First-principles data

* Sr5CaZn6 (space group #65), (010) surface plane, t_film = 8.0 Å: r2SCAN work function Φ 2.72 eV
* VMnCoSi (space group #216), (110) surface plane, t_film = 5.9 Å: optPBE-vdW work function Φ 4.77 eV